PBEsol predicts that HfRu2Ge in No. 225 (remark: doubtful) has a density of states within about 0.2 eV of the Fermi level of 0.098 states/eV per atom.
optB88-vdW gives the W(Nb) defect in NbV2 in No. 227 (1 of 8 replaced) a density of states within about 0.4 eV of the Fermi level of 1.206 states/eV per atom.
M06-SX gives the B(Be) defect (site 1 of 3) in Be3Zn3SeTe5 in No. 156 (1 of 9 replaced) a theoretical widest gap near the Fermi level of 1.227 eV, a theoretical gap between filled and empty levels of 0.000 eV, a net spin moment of the cell of 1 μB and a largest spin moment on one atom of 0.165 μB.
r²SCAN predicts that a (110)-oriented surface of MoPtPdNi in No. 99 (5.7-Å-thick slab) has a mean distance to the nearest neighbour of 2.556 Å, a distance between the film's outermost nuclei of 3.961 Å and a shortest distance between two atoms of 2.475 Å.
r2SCAN+rVV10 gives Hf3Ni4Ge2Si2 in No. 71 a density of states within about 0.4 eV of the Fermi level of 0.341 states/eV per atom.
r²SCAN gives MgAl2Te4 in No. 5 (remark: doubtful) an electron effective mass of 0.60 electron masses.
OFR2 gives tetragonal pentamolybdenum trisilicide a density of states within about 0.4 eV of the Fermi level of 0.651 states/eV per atom.
HSE06+D3(BJ) predicts that Sb in Imma has a theoretical band gap of 0.0 eV. Measurements on Sb (amorphous) find a band gap of 0.1 eV.
r²SCAN gives the Sc(Ti) defect (site 1 of 2) in titanium (Ti) in No. 12 (1 of 36 replaced) a lattice constant a of 5.086 Å, a lattice constant b of 2.939 Å, a lattice constant c of 7.234 Å, a mean distance from the doped site to its 12 nearest neighbours of 2.965 Å and a change in volume per atom of 0.928 %.
LDA predicts that the neutral V(Zn) defect (site 2 of 5) in Mg2CdZn5O8 in No. 156 (supercell size: 64 atoms) (remark: doubtful: the moment doesn't fit the electron count, so bands are partly filled on this k-mesh) has a net spin moment of the cell of 1.659 μB and a largest spin moment on one atom of 0.333 μB.
PBEsol predicts that the neutral V(Pd) defect (site 2 of 3) in Pd5AuAl6 in No. 10 (supercell size: 24 atoms) has a density of states within about 0.4 eV of the Fermi level of 0.286 states/eV per atom.
MVS predicts that a (110)-oriented surface of ScPdCuSn in No. 216 (6.8-Å-thick slab) has a theoretical band gap of 0.0 eV.
r2SCAN+D3(BJ)+SOC gives a neutral Te-on-S antisite in Cd2STe in I-42d (40-atom cell, from the pure elements) (remark: doubtful: it includes the strain energy of another functional's geometry) a formation energy of 0.6 eV.
HISS gives a (110)-oriented surface of Fr2NaInF6 in No. 225 (6.4-Å-thick slab) a theoretical smallest direct gap of 7.757 eV.
PET-OMAD-S (machine-learned potential) gives a (001)-oriented surface of Au2Cu3Al2 in No. 12 (6.3-Å-thick slab) a surface energy of 1.2 J/m².
PBEsol gives Zr2VCo3 in R-3m an elastic constant C33 of 331.5 GPa, an elastic constant C44 of 55.50 GPa, a Poisson's ratio (Hill average) of 0.309, a longitudinal speed of sound in a polycrystal of 6.097 km/s, a transverse speed of sound in a polycrystal of 3.205 km/s and an elastic Debye temperature of 445.0 K.
PET-MAD-S 1.6 (machine-learned potential) gives NaLiPb2S3 in No. 8 a shear modulus (Hill average) of 15.55 GPa, a Young's modulus (Hill average) of 38.35 GPa, a highest zone-centre vibration of the computed cell of 357.4 cm⁻¹, a Poisson's ratio (Hill average) of 0.233, a longitudinal speed of sound in a polycrystal of 3.026 km/s and a transverse speed of sound in a polycrystal of 1.786 km/s.
HSE06 gives a (110)-oriented surface of TiRhAs in No. 216 (10.3-Å-thick slab) a theoretical band gap of 0.5 eV.
HSEsol gives a 2D sheet of CaCdI4 in No. 12 (2-layer) (remark: doubtful) an electron effective mass of 0.43 electron masses.
r²SCAN gives the neutral V(O) defect (site 1 of 3) in strontium stannate (SrSnO3) in No. 11 (vs. pure elements, 30 atoms/cell) a formation energy of 2.8 eV.
r²SCAN gives Ta2VO6 in No. 136 (remark: not the ground state) a largest spin moment on one atom of 2.215 μB.
SOGGA gives the neutral V(Ba) defect in BaAuIn2Si in No. 107 (supercell size: 25 atoms) a density of states within about 0.4 eV of the Fermi level of 0.401 states/eV per atom.
LDA predicts that TiTaWAl in P4mm has a density of states within about 0.2 eV of the Fermi level of 0.574 states/eV per atom and a mean Fermi velocity of 2.879 10⁵ m/s.
r²SCAN predicts that a (110)-oriented surface of RuCoCuAl in No. 216 (4.1-Å-thick slab) has a work function of 4.5 eV.